According to r²SCAN, W₃BC (Cmcm, No. 63) has an interband ε2 at 0.5 eV of 74, an interband ε2 at 0.75 eV of 59, an interband ε2 at 1 eV of 46, an interband ε2 at 1.25 eV of 41, an interband ε2 at 1.5 eV of 37 and an interband ε2 at 2 eV of 24.
At the r²SCAN level, MgCu₃Zn₉ (C2/m, No. 12) shows an interband ε2 at 0.5 eV of 122, an interband ε2 at 0.75 eV of 106, an interband ε2 at 1 eV of 88, an interband ε2 at 1.25 eV of 55, an interband ε2 at 1.5 eV of 42 and an interband ε2 at 2 eV of 23.
At the r²SCAN level, YIrSb (Pnma) shows an interband ε2 at 3 eV of 13 and an interband ε2 at 5 eV of 8.7.
According to r²SCAN, LaYGaAl (Amm2, No. 38) has an interband ε2 at 0.5 eV of 33, an interband ε2 at 0.75 eV of 35, an interband ε2 at 1 eV of 31, an interband ε2 at 1.25 eV of 23, an interband ε2 at 1.5 eV of 18 and an interband ε2 at 2 eV of 16.
According to r²SCAN, CaCo₂B₆ (Immm, No. 71) has an interband ε2 at 3 eV of 8.7 and an interband ε2 at 5 eV of 9.7.
According to r²SCAN, Ir₃Ga₂S₂ (R-3m, No. 166) has an interband ε2 at 3 eV of 10 and an interband ε2 at 5 eV of 11.
At the r²SCAN level, FeIr (I4₁/amd, No. 141) shows an interband ε2 at 0.5 eV of 90, an interband ε2 at 0.75 eV of 60, an interband ε2 at 1 eV of 51, an interband ε2 at 1.25 eV of 51, an interband ε2 at 1.5 eV of 56 and an interband ε2 at 2 eV of 43.
According to r²SCAN, ScZr₃C₂Te₂ (P3m1, No. 156) has an interband ε2 at 0.5 eV of 50, an interband ε2 at 0.75 eV of 33, an interband ε2 at 1 eV of 23, an interband ε2 at 1.25 eV of 21, an interband ε2 at 1.5 eV of 18 and an interband ε2 at 2 eV of 10.
At the r²SCAN level, Zr2PtBe2 (P4/mbm) shows an interband ε2 at 0.5 eV of 30, an interband ε2 at 0.75 eV of 46, an interband ε2 at 1 eV of 36, an interband ε2 at 1.25 eV of 22, an interband ε2 at 1.5 eV of 19 and an interband ε2 at 2 eV of 21.
At the r²SCAN level, Ti₃Ni₅ (Ibam, No. 72) shows an interband ε2 at 3 eV of 24 and an interband ε2 at 5 eV of 11.
At the r²SCAN level, hexagonal Pt₂Si shows an interband ε2 at 0.5 eV of 17, an interband ε2 at 0.75 eV of 9.3, an interband ε2 at 1 eV of 4.5, an interband ε2 at 1.25 eV of 15, an interband ε2 at 1.5 eV of 26 and an interband ε2 at 2 eV of 30.
At the r2SCAN+rVV10 level, Sr2PtP (P21/m) shows an interband ε2 at 3 eV of 7.7 and an interband ε2 at 5 eV of 5.4.